Computed values

| crystal | space group | system | method | remark | result |
|---|---|---|---|---|---|
| Fe7Co | P2/m | - | r2SCAN | - | electronic density of states near the Fermi level (within about 0.2 eV) 0.547 states/eV per atom; spin polarisation near the Fermi level -53.93 %; maximum spin magnetic moment on a single atom 2.647 μ_B |
| Hf3TaC4 | P4/mmm | - | LDA | - | electronic density of states near the Fermi level (within about 0.2 eV) 0.188 states/eV per atom |
| SnSi4C5 | I-4m2 | +3.38% shear strain between [110] and [001] | GFN1-xTB (tight binding) | - | calculated minimum direct band gap 2.123 eV |
| MoTiS2Te2 | - | freestanding sheet | PBE | doubtful | E_vac − E_F 4.75 eV |
| ordered Sn0.25Si0.75O2 | C2/m | -2% strain applied along the [010] axis | PBE | - | V/N 9.0 Å³/atom |
| GeSi5C6 | P3m1 | - | PBE | - | calculated E_gap 1.76 eV |
| HfCoNiSi2 | I-4m2 | biaxial ε_∥ = -1.2%, (001) plane | PET-OMat-S (machine-learned potential) | - | V/N 13.3 Å³/atom |
| TaCrN2 | P-6 | - | MACE-MPA-0 (machine-learned potential) | - | lowest optical phonon frequency at Γ (imaginary shown as negative) 70.55 cm⁻¹ |